DFT results

Within r²SCAN, Hf3Ni4As4 (I-42m, No. 121) is found to have an electric field gradient V_zz at Ni of -2.31 ×10²¹ V/m², a η_Q(Ni) of 0.39, an absolute value of eQV_zz/h at the nickel nucleus of 9.04 MHz and a highest-frequency Ni NQR line of 4.63 MHz.
Within r²SCAN+U, K2BaFeO4 (I-4) is found to have an electric field gradient V_zz at Ba of 6.56 ×10²¹ V/m², a η_Q(Ba) of 0.00, an absolute value of eQV_zz/h at the barium nucleus of 37.4 MHz, a highest-frequency Ba NQR line of 18.7 MHz, an electric field gradient V_zz at Fe of 8.46 ×10²¹ V/m² and a η_Q(Fe) of 0.00.
Within r²SCAN, Hf2Ga (P63/mmc, No. 194) is found to have an electric field gradient V_zz at Ga of 1.60 ×10²¹ V/m², a η_Q(Ga) of 0.00, an absolute value of eQV_zz/h at the gallium nucleus of 6.62 MHz and a highest-frequency Ga NQR line of 3.31 MHz.
Within r²SCAN, NiPt3Ga (Cmcm, No. 63) is found to have an electric field gradient V_zz at Ni of -6.17 ×10²¹ V/m², a η_Q(Ni) of 0.04, an absolute value of eQV_zz/h at the nickel nucleus of 24.2 MHz, a highest-frequency Ni NQR line of 12.1 MHz, an electric field gradient V_zz at Ga of -2.11 ×10²¹ V/m² and a η_Q(Ga) of 0.45.
Within r²SCAN, Sc3Hf2N4 (C2/m) is found to have an electric field gradient V_zz at Hf of -18.2 ×10²¹ V/m², a η_Q(Hf) of 0.02, an absolute value of eQV_zz/h at the hafnium nucleus of 1480 MHz and a highest-frequency Hf NQR line of 317 MHz.
Within r²SCAN, CuGaTeS (Cc, No. 9) is found to have an electric field gradient V_zz at Cu of 2.34 ×10²¹ V/m², a η_Q(Cu) of 0.88, an absolute value of eQV_zz/h at the copper nucleus of 12.4 MHz, a highest-frequency Cu NQR line of 6.97 MHz, an electric field gradient V_zz at Ga of 0.64 ×10²¹ V/m² and a η_Q(Ga) of 0.31.
Within r²SCAN, Sc5NiAu4 (P4/mmm, No. 123) is found to have an electric field gradient V_zz at Ni of 0.45 ×10²¹ V/m², a η_Q(Ni) of 0.00, an absolute value of eQV_zz/h at the nickel nucleus of 1.76 MHz and a highest-frequency Ni NQR line of 0.881 MHz.
C15H14BrNO4 (P1, No. 1) was studied in r²SCAN+rVV10, where its electric field gradient V_zz at N equals -9.86 ×10²¹ V/m², its η_Q(N) equals 0.05, its absolute value of eQV_zz/h at the nitrogen nucleus equals 4.87 MHz, its highest-frequency N NQR line equals 3.72 MHz, its electric field gradient V_zz at Br equals 72.3 ×10²¹ V/m² and its η_Q(Br) equals 0.04.
Within r²SCAN, trirutile Al2TeO6 is found to have an electric field gradient V_zz at Al of -0.69 ×10²¹ V/m², a η_Q(Al) of 0.14, an absolute value of eQV_zz/h at the aluminum nucleus of 2.43 MHz, a highest-frequency Al NQR line of 0.727 MHz, an electric field gradient V_zz at Te of 4.28 ×10²¹ V/m² and a η_Q(Te) of 0.74.
Ni2RuGa3 (P4/mmm, No. 123) was studied in r²SCAN, where its electric field gradient V_zz at Ni equals -1.88 ×10²¹ V/m², its η_Q(Ni) equals 0.00, its absolute value of eQV_zz/h at the nickel nucleus equals 7.36 MHz, its highest-frequency Ni NQR line equals 3.68 MHz, its electric field gradient V_zz at Ru equals 2.74 ×10²¹ V/m² and its η_Q(Ru) equals 0.00.
CaMgCrO4F (C2/c, No. 15) was studied in r²SCAN+U, where its electric field gradient V_zz at F equals -3.65 ×10²¹ V/m² and its η_Q(F) equals 0.50.
Fr2BaP2O6 (R-3m, No. 166) was studied in r²SCAN, where its electric field gradient V_zz at Fr equals 19.6 ×10²¹ V/m², its η_Q(Fr) equals 0.00, its electric field gradient V_zz at Ba equals 6.57 ×10²¹ V/m², its η_Q(Ba) equals 0.00, its absolute value of eQV_zz/h at the barium nucleus equals 37.5 MHz and its highest-frequency Ba NQR line equals 18.7 MHz.
WMo2Te2Se4 (P3m1, No. 156) was studied in r²SCAN+rVV10, where its electric field gradient V_zz at W equals -12.2 ×10²¹ V/m² and its η_Q(W) equals 0.00.
Within r²SCAN, La2MnPd4Ge3 (P-4m2, No. 115) is found to have an electric field gradient V_zz at La of -3.07 ×10²¹ V/m², a η_Q(La) of 0.80, an absolute value of eQV_zz/h at the lanthanum nucleus of 15.3 MHz, a highest-frequency La NQR line of 3.06 MHz, an electric field gradient V_zz at Mn of 3.67 ×10²¹ V/m² and a η_Q(Mn) of 0.00.
Within r²SCAN, Cs2RaNb2O7 (C2/m, No. 12) is found to have an electric field gradient V_zz at Nb of -11.2 ×10²¹ V/m², a η_Q(Nb) of 0.20, an absolute value of eQV_zz/h at the niobium nucleus of 86.9 MHz and a highest-frequency Nb NQR line of 14.4 MHz.
LaRh2GeP (P4/nmm) was studied in r²SCAN, where its electric field gradient V_zz at La equals 4.75 ×10²¹ V/m², its η_Q(La) equals 0.00, its absolute value of eQV_zz/h at the lanthanum nucleus equals 23.6 MHz, its highest-frequency La NQR line equals 5.07 MHz, its electric field gradient V_zz at Ge equals -8.60 ×10²¹ V/m² and its η_Q(Ge) equals 0.00.
Within r²SCAN+U, Pb2Cu(AsO4)2 (C2/m, No. 12) is found to have an electric field gradient V_zz at Pb of -11.6 ×10²¹ V/m², a η_Q(Pb) of 0.87, an electric field gradient V_zz at Cu of -7.94 ×10²¹ V/m², a η_Q(Cu) of 0.09, an absolute value of eQV_zz/h at the copper nucleus of 42.2 MHz and a highest-frequency Cu NQR line of 21.1 MHz.
Ca3Al2As4 (Pnnm, No. 58) was studied in r²SCAN, where its electric field gradient V_zz at Al equals -0.82 ×10²¹ V/m², its η_Q(Al) equals 0.60, its absolute value of eQV_zz/h at the aluminum nucleus equals 2.92 MHz and its highest-frequency Al NQR line equals 0.826 MHz.
RhPd2Be3 (P4/mmm, No. 123) was studied in r²SCAN, where its electric field gradient V_zz at Rh equals 3.94 ×10²¹ V/m², its η_Q(Rh) equals 0.00, its electric field gradient V_zz at Pd equals -2.41 ×10²¹ V/m², its η_Q(Pd) equals 0.00, its absolute value of eQV_zz/h at the palladium nucleus equals 38.4 MHz and its highest-frequency Pd NQR line equals 11.5 MHz.
Within r²SCAN+U, iron monouranate (Pca21, No. 29) is found to have an electric field gradient V_zz at Fe of 15.6 ×10²¹ V/m² and a η_Q(Fe) of 0.22.
Within r²SCAN, Zr2Rh6B (Fm-3m, No. 225) is found to have an electric field gradient V_zz at Zr of 0.00 ×10²¹ V/m², an electric field gradient V_zz at Rh of -3.10 ×10²¹ V/m², a η_Q(Rh) of 0.00 and an electric field gradient V_zz at B of 0.00 ×10²¹ V/m².
Within r²SCAN, glaserite tripotassium sodium disulfate is found to have an electric field gradient V_zz at Na of -0.039 ×10²¹ V/m², a η_Q(Na) of 0.00, an absolute value of eQV_zz/h at the sodium nucleus of 0.099 MHz, a highest-frequency Na NQR line of 0.049 MHz, an electric field gradient V_zz at S of -1.52 ×10²¹ V/m² and a η_Q(S) of 0.00.
Within r²SCAN+U, MgCo2(PO4)2 (P21/c, No. 14) is found to have an electric field gradient V_zz at Mg of -1.38 ×10²¹ V/m², a η_Q(Mg) of 0.19, an absolute value of eQV_zz/h at the magnesium nucleus of 6.65 MHz, a highest-frequency Mg NQR line of 1.98 MHz, an electric field gradient V_zz at Co of -6.71 ×10²¹ V/m² and a η_Q(Co) of 0.32.
Within r²SCAN+rVV10, Ca2La3Sb3 (P63/mcm) is found to have an electric field gradient V_zz at Ca of 1.56 ×10²¹ V/m², a η_Q(Ca) of 0.00, an absolute value of eQV_zz/h at the calcium nucleus of 1.54 MHz, a highest-frequency Ca NQR line of 0.329 MHz, an electric field gradient V_zz at La of -6.53 ×10²¹ V/m² and a η_Q(La) of 0.38.